DFT results

trigonal Ti6NO2 (P-31m, No. 162), (11-20)-oriented surface, slab thickness = 7.7 Å by DFT (PBEsol) -> workfunction 3.42 eV
paramontroseite VO2 (Pnma), (100) surface, 18.5 Å film by HSE06 hybrid DFT -> workfunction 6.93 eV [experimental value: VO2 (P21/c): work function 4.81 eV]
monoclinic ZrTi2Nb6 (C2/m, No. 12), (010)-oriented surface, slab thickness = 4.6 Å by HSE12s -> workfunction 4.33 eV
orthorhombic Ti2BN (Cmcm, No. 63), (100)-oriented surface, slab thickness = 4.7 Å by DFT (PBEsol) -> workfunction 3.77 eV
Hf2Ti3Ge4 (P21/c), (010) surface, 13.7 Å film by r2SCAN+SOC -> workfunction 3.44 eV
rhombohedral Sn2Te3 (R-3m, No. 166), ultrathin sheet, 1-layer-thick film by r2SCAN+rVV10 (remark: doubtful) -> workfunction 4.93 eV
cubic ZrNbMn2 (Fm-3m, No. 225), (110)-oriented surface, slab thickness = 6.5 Å by MS-PBEl -> workfunction 4.02 eV
tetragonal ScTi4Rh5 (P4/mmm, No. 123), (110)-oriented surface, slab thickness = 8.4 Å by HSE12s -> workfunction 4.21 eV
tetragonal Ba4In2O (I41/amd, No. 141), (001)-oriented surface, slab thickness = 22.8 Å by HISS -> workfunction 2.52 eV
C49 HfGe2, (110)-oriented surface, slab thickness = 11.0 Å by HSE06 hybrid DFT -> workfunction 3.28 eV
B2 TiRu (Pm-3m), (110) surface, 12.9 Å film by DFT (PBEsol) -> workfunction 4.56 eV
orthorhombic Mg5In (Amm2, No. 38), (100)-oriented surface, slab thickness = 9.7 Å by DFT-LDA -> workfunction 3.70 eV
tetragonal Sc2Pd2Sn (P4/mbm, No. 127), (100)-oriented surface, slab thickness = 15.0 Å by HSE06 hybrid DFT -> workfunction 3.39 eV
orthorhombic Co3Ni (Pmmn, No. 59), (100)-oriented surface, slab thickness = 7.9 Å by HSE12s -> workfunction 4.55 eV
tetragonal Pt8Sn (I4/mmm, No. 139), (110)-oriented surface, slab thickness = 11.8 Å by r2SCAN+D3(BJ)+SOC -> workfunction 5.49 eV
hexagonal TaCrAlC (P-6m2, No. 187), (11-20)-oriented surface, slab thickness = 7.4 Å by r2SCAN+rVV10 -> workfunction 4.00 eV
tetragonal ordered InP0.2As0.8 (I4/mmm, No. 139), (100)-oriented surface, slab thickness = 7.9 Å by r2SCAN+SOC -> workfunction 4.88 eV
Y4AgAl3 (P4/mmm), (110) surface, 5.0 Å film by HSE06 hybrid DFT -> workfunction 3.10 eV
trigonal Y3Sb2Se (P-3m1, No. 164), (11-20)-oriented surface, slab thickness = 6.4 Å by r2SCAN+D3(BJ)-ATM -> workfunction 3.53 eV
orthorhombic VMo11 (Immm, No. 71), (001)-oriented surface, slab thickness = 19.8 Å by HSE06 hybrid DFT -> workfunction 4.60 eV
hexagonal Nb4AlC2P (P-6m2, No. 187), (11-20)-oriented surface, slab thickness = 7.9 Å by r2SCAN meta-GGA -> workfunction 3.69 eV
trigonal ordered Hf0.5Zr0.5As0.5P0.5 (P-3m1, No. 164), (11-20)-oriented surface, slab thickness = 7.4 Å by HSE06 hybrid DFT -> workfunction 3.98 eV
orthorhombic ordered Sn0.25Ge0.75 (Pmm2, No. 25), (010)-oriented surface, 13.7 Å slab, dangling bonds saturated with H by DFT-LDA -> workfunction 4.05 eV
Pt4GaSn (P4/mmm), (101) surface, 6.8 Å film by DFT (PBEsol) -> workfunction 4.58 eV
YbAl2Ge2, slab model of the (0001) surface, thickness of about 14 Å, with substitution of the outermost Al by In by DFT (PBEsol) (remark: doubtful) -> workfunction 3.88 eV
monoclinic NbPtGe (P21/m, No. 11), (010)-oriented surface, slab thickness = 3.9 Å by HSE06 hybrid DFT -> workfunction 4.55 eV
NiAgAl3 (R3m), (11-20) surface, 7.1 Å film by HSE06 hybrid DFT -> workfunction 4.12 eV
trigonal Mn3Rh2Pt (P-3m1, No. 164), (10-10)-oriented surface, slab thickness = 11.1 Å by DFT (PBEsol) -> workfunction 4.41 eV
rhombohedral Sc2Rh4ZnSn (R-3m, No. 166), (10-10)-oriented surface, slab thickness = 3.8 Å by vdW-DF -> workfunction 3.49 eV
ZrNb2C2 (Immm), (100) surface, 6.4 Å film by r2SCAN+SOC -> workfunction 3.34 eV
cubic AuNiSb (F-43m, No. 216), (110)-oriented surface, slab thickness = 6.4 Å by HISS+SOC -> workfunction 4.83 eV
monoclinic WMo2ReSe8 (Pm, No. 6), ultrathin sheet, 2-layer by r2SCAN+D3(BJ)-ATM -> workfunction 3.92 eV